When SrPdNiZn (No. 160) is calculated with HSE06 (remark: doubtful: it includes the strain energy of another functional's geometry), the E_f is -0.33 eV/atom.
When Ca3MgAsSe2Cl (No. 71) is calculated with r²SCAN, the E_f is -1.90 eV/atom.
We ran MACE-MPA-0 (machine-learned potential) on BaNb2O6 (No. 12) and found that its E_f is -2.92 eV/atom.
When KAgF2 (No. 166) is calculated with HSE06 (remark: doubtful: it includes the strain energy of another functional's geometry), the E_f is -1.94 eV/atom.
We ran r²SCAN on Mg2CdZn2Se5 (No. 119) and found that its E_f is -1.06 eV/atom.
We ran HSE06 on FeGa2 (Pmmm) and found that its E_f is -0.07 eV/atom.
When LaAuS2 (No. 166) is calculated with PET-MAD-S 1.6 (machine-learned potential), the E_f is -1.55 eV/atom.
We ran PBEsol on ScZrTi2P2 (No. 107) and found that its E_f is -1.25 eV/atom.
When MgGa3 (No. 123) is calculated with PBEsol, the E_f is -0.10 eV/atom.
We ran r2SCAN+D4 on NaMg2AlTe4 (No. 121) and found that its E_f is -0.93 eV/atom.
We ran LDA on PdSe5 (No. 10) and found that its E_f is -0.17 eV/atom.
When BaCu2SiTe3Se (No. 8) is calculated with r²SCAN, the E_f is -0.61 eV/atom.
We ran r2SCAN+SOC on BaCuAs2 (No. 166) and found that its E_f is -0.44 eV/atom.
We ran TM on LaBiRuAlO6 (No. 146) and found that its E_f is -2.25 eV/atom.
We ran LDA on CaGeF6 (No. 225) (remark: doubtful: it includes the strain energy of another functional's geometry) and found that its E_f is -3.24 eV/atom.
When Li3YAs2 (P-3m1) is calculated with RPA@r2SCAN, the E_f is -1.14 eV/atom.
When In5Sn (No. 65) is calculated with MACE-MPA-0 (machine-learned potential) (remark: doubtful: it relaxed to a cell whose proportions differ from the given one's by over 8%), the E_f is 0.01 eV/atom.
We ran HSE06 on Ta4GaZnC2 (No. 187) (remark: doubtful: it includes the strain energy of another functional's geometry) and found that its E_f is -0.57 eV/atom.
We ran PET-MAD-S 1.6 (machine-learned potential) on Mg6ZnSe3Te4 (No. 160) and found that its E_f is -1.15 eV/atom.
We ran HSE06 on Ga3Al4Sb7 (No. 119) and found that its E_f is -0.27 eV/atom.
When WRu2 (No. 2) is calculated with HSE06, the E_f is 0.13 eV/atom.
When ScPtP (No. 187) is calculated with mBEEF, the E_f is -1.32 eV/atom.
We ran optB86b-vdW on Sc4PdNi2Cu (No. 166) (remark: doubtful: it includes the strain energy of another functional's geometry) and found that its E_f is -0.56 eV/atom.
We ran PET-MAD-S 1.6+D3(BJ) (machine-learned potential) on NaScSeTe (R3m) and found that its E_f is -1.66 eV/atom.
We ran vdW-DF-cx on Hg2Zn4S5Se (No. 160) and found that its E_f is -0.65 eV/atom.
We ran LDA on Sb2Ga2S5Se (No. 5) and found that its E_f is -0.42 eV/atom.
When Au2ZnGeTe4 (No. 121) is calculated with PET-MAD-S 1.6 (machine-learned potential), the E_f is -0.14 eV/atom.
We ran r2SCAN+rVV10 on Cu3AlNi2 (No. 156) and found that its E_f is -0.03 eV/atom.
When ordered Sn0.5Ge0.25Si0.25 (No. 24) is calculated with vdW-DF-C09 (remark: doubtful: it includes the strain energy of another functional's geometry), the E_f is 0.08 eV/atom.
When BaCoAsO6 (No. 149) is calculated with PBEsol, the E_f is -1.59 eV/atom.
We ran vdW-DF3-opt1 on Ta4Si2CN (No. 164) (remark: doubtful: it includes the strain energy of another functional's geometry) and found that its E_f is -0.65 eV/atom.
We ran HSE06 on SnGe3S2Se2 (No. 160) and found that its E_f is -0.20 eV/atom.